Simulation summary

rev-vdW-DF2 predicts that CH$_3$C(CH)CH$_2$(ads) → CH$_3$C(CH)CH(ads) + H(ads) on the Mo(321) surface (remark: this method missed its lab check) has an activation energy (E$_a$) relative to the adsorbed reactant state of 0.43 eV.

RPBE//rev-vdW-DF2 gives CH$_3$CO(ads) → CH$_3$C(ads) + O(ads) on the Ru(0001) surface an activation energy (E$_a$) relative to the adsorbed reactant state of 0.96 eV.